| formula | symmetry | case | functional | remark | result |
|---|---|---|---|---|---|
| Ca2Ge3O8 | C2/m | ion: H, by: interstitial, directions: 3 | r²SCAN (on a learned potential's structures, which DFT didn't relax again where its forces were small, with any size correction from that potential's own relaxations) | - | activation barrier for interstitial hydrogen migration in three dimensions 0.877 eV |
| CaB₂C₆ | Fmm2, No. 42 | - | HSE06 hybrid DFT | - | calculated E_gap 1.02 eV |
| CaHfTeO₆ | P312, No. 149 | - | HSE06 hybrid DFT | - | calculated E_gap 4.63 eV |
| Na₂Ni(CN)₄·3H₂O | P1̄, No. 2 | - | r2SCAN meta-GGA | - | bulk modulus B_0 22 GPa |
| Na7Sr8Mn8TlH48 | Imm2 | (100) surface | r2SCAN meta-GGA | may be polar | surface energy 0.37 J m-2 |
| Zn₄Se₃S | R3m, No. 160 | - | HSE06 hybrid DFT | - | total magnetic moment per atom 0.00 μB per atom |
| KGa₃Ge | I4mm, No. 107 | - | r²SCAN+rVV10 | - | enthalpy of formation -0.20 eV per atom |
| Ca3PN | Pm-3m | - | HSE06 hybrid DFT | - | enthalpy of formation -1.07 eV per atom |
| Zr4PbC2 | Cmcm | - | r²SCAN+rVV10 | - | total magnetic moment per atom 0.00 μB per atom |
| cesium dinitramide | Pca2₁, No. 29 | (010) face | r2SCAN meta-GGA | - | surface energy 0.10 J m-2 |
| Nb₂Co₄P₃ | P6̄2m, No. 189 | - | r2SCAN meta-GGA | - | total magnetic moment per atom 0.28 μB per atom |
| Pd6BeSb2 | P-62m | - | r2SCAN meta-GGA | - | enthalpy of formation -0.47 eV per atom |
| Sb₃PSe₆ | P2₁/m, No. 11 | - | HSE06+D3 | - | calculated E_g (direct) 0.26 eV; calculated band gap in the presence of spin-orbit coupling 0.17 eV; calculated density 5.64 g/cc; E_hull (compound itself excluded from the hull) 95 meV per atom |
| Al₂Ti₅N₃ | R3̄m, No. 166 | - | r2SCAN meta-GGA | - | calculated density 4.52 g/cc; E_hull (compound itself excluded from the hull) 9 meV per atom; atomization energy per atom 5.91 eV per atom; Fermi-level density of states 0.53 per eV per atom |
| NiCu₃ | Pm3̄m, No. 221 | - | r2SCAN meta-GGA | - | calculated density 9.30 g/cc; E_hull (compound itself excluded from the hull) 32 meV per atom; atomization energy per atom 4.05 eV per atom; Fermi-level density of states 0.47 per eV per atom |
| Cu₂MgSiTe₄ | I4̄2m, No. 121 | neutral Te vacancy | r²SCAN+rVV10 | - | total magnetic moment difference (cell with one vacancy minus perfect cell) 0.00 μ_B |